Computed values

Formula; Space group; System; Method; Remark; Result
Ta3WMo2 intermetallic; P4/mmm, No. 123; -; SevenNet-0 (machine-learned potential); -; V/N 17 Å3/atom
AlB2-type magnesium diboride; -; Ag-on-Mg substitution, 1 of 24 replaced; DFT-PBEsol; -; DOS within ~0.4 eV of E_F 0.220 states/eV per atom
sodium nickel selenide (Na2NiSe2); Cmc2_1, No. 36; -; TASK; -; directionally averaged hole effective mass (harmonic mean) 2.426 m0
BaInTeO6; P312, No. 149; -; DFT (r2SCAN); -; V/N 16 Å3/atom
scandium silver selenide (Sc5AgSe8); F-43m, No. 216; -; PET-OMat-S (machine-learned potential); -; V/N 26 Å3/atom
Nb2WSe2Te4; P3m1; -; r2SCAN+rVV10; -; "a-axis length 3.528 angstrom; c-axis lattice parameter 21.44 angstrom"
Sr2HgAsSb; Cmc2_1, No. 36; (010) slab, 16.7 Å slab; BLYP+D3; -; ionisation energy 2.0 eV
hafnium platinum palladium germanide (Hf2PtPdGe2); Cm, No. 8; -; DFT-PBEsol; -; V/N 19 Å3/atom
barium cadmium antimonide (Ba2Cd2Sb3); C2/m, No. 12; neutral vacancy on the Cd sublattice (site 2 of 2), 28-atom host supercell, chemical potentials taken from the elemental phases; hybrid DFT (HSE06); doubtful: it includes the strain energy of another functional's geometry; energy of formation 2.0 eV
TaMoNiAl; F-43m; (110) surface, 6.5 Å film; DFT-PBEsol; -; work function Φ 4.6 eV
Bi2SSe2; Pnma, No. 62; -; r2SCAN+rVV10; -; computed minimum vertical band gap 1.291 eV
cesium manganese oxide (Cs3MnO3); P1, No. 1; Rb-on-Cs substitution (5-fold site), 1 of 12 replaced; optPBE-vdW; doubtful: it includes the strain energy of another functional's geometry; substitution energy 0.0 eV
InGaAlAs3; C2; neutral Al vacancy (site 2 of 2), 36-atom cell, from the pure elements; r2SCAN+D3(BJ); -; energy of formation 4.1 eV
strontium nickelate (SrNiO3); Pnma, No. 62; (001) slab, 5.3 Å slab; MACE-MPA-0 (machine-learned potential); doubtful; surface energy 1.0 J/m^2
cubic BaNbO3; -; Zn-on-Nb substitution, 1 of 8 replaced; DFT-PBEsol; -; substitution energy 2.3 eV
ZrSn3S6Te2; Cm, No. 8; Cl-on-S substitution (site 2 of 4), 1 of 12 replaced; DFT (LDA); -; DOS within ~0.4 eV of E_F 0.246 states/eV per atom